Simulation summary

tetragonal (P42/nmc) Hf0.5Zr0.5O2 with Y on 6.25% of the cation sites, Ga on 6.25% of the cation sites and compensating vacancies on 3.12% of the O sites, stress-free, one quasi-random Hf14Zr14Y2Ga2O62 cell; DFT-LDA (remark: not checked against measurements); shortest cell edge in the pseudocubic setting 5.026 Å; middle pseudocubic lattice parameter 5.040 Å; longest edge of the pseudocubic cell 5.082 Å
monoclinic (P21/c) ZrO2 with Ga on 6.25% of the cation sites and Ta on 6.25% of the cation sites, stress-free, one quasi-random Zr28Ga2Ta2O64 cell; r2SCAN+rVV10 (remark: not checked against measurements); shortest cell edge in the pseudocubic setting 5.110 Å; middle pseudocubic lattice parameter 5.177 Å; longest edge of the pseudocubic cell 5.308 Å
Gd-substituted polar orthorhombic ZrO2 with Gd on 6.25% of cation sites and 1.56% of the O sites vacant to compensate it, in-plane cell vectors of the polar phase's (001) plane scaled by 0% biaxial strain, own orientation of lowest energy, one special quasi-random Zr30Gd2O63 cell; r2SCAN+rVV10 (remark: not checked against measurements); shortest cell edge in the pseudocubic setting 5.088 Å; middle pseudocubic lattice parameter 5.126 Å; longest edge of the pseudocubic cell 5.277 Å
Hf0.5Zr0.5O2 in the tetragonal P42/nmc structure with Ba replacing 3.12% of the cations, charge-balanced by vacancies on 1.56% of the O sites, in-plane cell vectors of the polar phase's (001) plane scaled by -2% biaxial strain, own orientation of lowest energy, one special quasi-random Zr16Hf15BaO63 cell; DFT-LDA (remark: not checked against measurements; the tetragonal cell is distorted, and is tetragonal only on average); shortest cell edge in the pseudocubic setting 4.899 Å; middle pseudocubic lattice parameter 5.113 Å; longest edge of the pseudocubic cell 5.129 Å
antipolar orthorhombic (Pbca) HfO2 with Lu on 6.25% of the cation sites and Nb on 6.25% of the cation sites, stress-free, one quasi-random Hf28Lu2Nb2O64 cell; r2SCAN meta-GGA (remark: not checked against measurements); shortest cell edge in the pseudocubic setting 5.010 Å; middle pseudocubic lattice parameter 5.068 Å; longest edge of the pseudocubic cell 5.231 Å
HfO2 in the tetragonal P42/nmc structure with Al replacing 12.5% of the cations, charge-balanced by vacancies on 3.12% of the O sites, in-plane cell vectors of the polar phase's (111) plane scaled by -2% biaxial strain, own orientation of lowest energy, one special quasi-random Hf28Al4O62 cell; r2SCAN+rVV10 (remark: not checked against measurements; the tetragonal cell is distorted, and is tetragonal only on average); shortest cell edge in the pseudocubic setting 5.009 Å; middle pseudocubic lattice parameter 5.050 Å; longest edge of the pseudocubic cell 5.133 Å
HfO2:Ga,Nb (12.5 and 12.5 cat%, respectively) in the monoclinic P21/c phase, zero stress, one Hf24Ga4Nb4O64 special quasirandom structure (SQS); DFT-LDA (remark: not checked against measurements); shortest cell edge in the pseudocubic setting 5.008 Å; middle pseudocubic lattice parameter 5.064 Å; longest edge of the pseudocubic cell 5.218 Å
Mg-substituted polar orthorhombic Hf0.5Zr0.5O2 with Mg on 3.12% of cation sites and 1.56% of the O sites vacant to compensate it, in-plane cell vectors of the polar phase's (111) plane scaled by -2% biaxial strain, own orientation of lowest energy, one special quasi-random Zr16Hf15MgO63 cell; r2SCAN+rVV10 (remark: not checked against measurements); shortest cell edge in the pseudocubic setting 5.013 Å; middle pseudocubic lattice parameter 5.042 Å; longest edge of the pseudocubic cell 5.196 Å
P42/nmc tetragonal Hf0.5Zr0.5O2:(Gd,F), Gd on 6.25% of cation sites, F on 3.12% of anion sites, zero stress, one Hf15Zr15Gd2O62F2 special quasirandom structure (SQS); GGA-PBEsol (remark: not checked against measurements); shortest cell edge in the pseudocubic setting 5.083 Å; middle pseudocubic lattice parameter 5.094 Å; longest edge of the pseudocubic cell 5.190 Å
HfO2 in the tetragonal P42/nmc structure with Y replacing 12.5% of the cations, charge-balanced by vacancies on 3.12% of the O sites, in-plane cell vectors of the polar phase's (111) plane scaled by +2% biaxial strain, own orientation of lowest energy, one special quasi-random Hf28Y4O62 cell; GGA-PBEsol (remark: not checked against measurements; the tetragonal cell is distorted, and is tetragonal only on average); shortest cell edge in the pseudocubic setting 5.143 Å; middle pseudocubic lattice parameter 5.147 Å; longest edge of the pseudocubic cell 5.150 Å
monoclinic P21/c Hf0.5Zr0.5O2 doped with 6.25% Si on the cation sites, in-plane cell vectors of the polar phase's (111) plane scaled by +3% biaxial strain, own orientation of lowest energy, one special quasi-random Hf15Zr15Si2O64 cell; DFT-LDA (remark: not checked against measurements); shortest cell edge in the pseudocubic setting 4.929 Å; middle pseudocubic lattice parameter 5.118 Å; longest edge of the pseudocubic cell 5.241 Å
Lu-substituted m-phase HfO2 (P21/c) with a Lu cation fraction of 6.25% and a compensating O-vacancy fraction of 1.56%, zero stress, one Hf30Lu2O63 special quasirandom structure (SQS); r2SCAN meta-GGA (remark: not checked against measurements); shortest cell edge in the pseudocubic setting 5.130 Å; middle pseudocubic lattice parameter 5.192 Å; longest edge of the pseudocubic cell 5.303 Å